Simulation summary

β-Si3N4 (P63/m), interstitial Fe, neutral, 2 unpaired electrons
functional: r²SCAN
remark: rough, as an atom is too loosely held to be harmonic
Fe–N stretching force constant for the 6 nearest N neighbors: 0.7 eV/Å²